First-principles data

Hf2PdSb3 [No. 115]
functional: PBEsol
B_0: 115 GPa

LiHfON [No. 123]
functional: r2SCAN
B_0: 219 GPa

HfNbSn [I4/mmm]
functional: r2SCAN+rVV10
B_0: 139 GPa

Hg6Sb5Br7 [No. 205]
functional: r2SCAN+rVV10
B_0: 37 GPa

Ti3CuO [No. 63]
functional: r2SCAN
B_0: 172 GPa

CdZn2Te3 [Imm2]
functional: r2SCAN
B_0: 47 GPa

Sc2Sn2O7 [C2/m]
functional: r2SCAN
B_0: 124 GPa

Ti2Mo2C3 [R-3m]
functional: r2SCAN
B_0: 276 GPa

Fe2Si (diiron silicide) [No. 164]
functional: r2SCAN
B_0: 242 GPa

MgCoF6 [No. 148]
functional: r2SCAN+U
B_0: 41 GPa

LaNi3Si2 [No. 74]
functional: r2SCAN
B_0: 147 GPa

Th(TeO3)2 [P21/c]
functional: r2SCAN
B_0: 46 GPa

Cs4KLiGa2F12 [No. 166]
functional: r2SCAN
B_0: 36 GPa

monoclinic bismuth manganese trioxide [No. 15]
functional: r2SCAN
B_0: 124 GPa

LiAlSe2 [Pna21]
functional: r2SCAN
B_0: 40 GPa

KSc(SO4)2 [No. 12]
functional: r2SCAN+rVV10
B_0: 35 GPa

La8Nb7VO32 [No. 3]
functional: r2SCAN+rVV10
B_0: 119 GPa

Ti5Rh6Cu [No. 71]
functional: r2SCAN
B_0: 204 GPa

Sm2AlS [No. 63]
functional: r2SCAN
B_0: 70 GPa

Hf2TaGe2 [No. 127]
functional: r2SCAN
B_0: 165 GPa

Ag2Au7 [P-31m]
functional: r2SCAN
B_0: 143 GPa

VMn2Ge3 [Cmmm]
functional: r2SCAN
B_0: 89 GPa

Lu6WO12 [R-3]
functional: r2SCAN
B_0: 165 GPa

Li3CaGa2 [Cmcm]
functional: r2SCAN
B_0: 30 GPa